Calculated properties

CaNbSi2O7 (space group C2) | r2SCAN meta-GGA | bulk/shear modulus ratio: 2.47 | longitudinal elastic wave velocity (vl): 7.95 km/s | S-wave velocity VS: 4.08 km/s | mean acoustic wave velocity: 4.57 km/s | θ_Debye: 592 K | amorphous limit of the lattice thermal conductivity: 1.7 W/mK
Hf2Pd9Sb (space group P4/mmm) | r2SCAN meta-GGA (remark: metallic, and in good metals electrons carry most of the heat) | bulk/shear modulus ratio: 2.38 | longitudinal elastic wave velocity (vl): 4.75 km/s | S-wave velocity VS: 2.46 km/s | mean acoustic wave velocity: 2.76 km/s | θ_Debye: 326 K | amorphous limit of the lattice thermal conductivity: 0.85 W/mK
Mg4Pd3Ag (space group R-3m) | r2SCAN meta-GGA (remark: metallic, and in good metals electrons carry most of the heat) | bulk/shear modulus ratio: 2.99 | longitudinal elastic wave velocity (vl): 4.51 km/s | S-wave velocity VS: 2.17 km/s | mean acoustic wave velocity: 2.44 km/s | θ_Debye: 287 K | amorphous limit of the lattice thermal conductivity: 0.77 W/mK
CuSO4·3H2O (space group Cc) | r2SCAN meta-GGA | bulk/shear modulus ratio: 2.28 | longitudinal elastic wave velocity (vl): 5.16 km/s | S-wave velocity VS: 2.71 km/s | mean acoustic wave velocity: 3.03 km/s | θ_Debye: 438 K | amorphous limit of the lattice thermal conductivity: 1.4 W/mK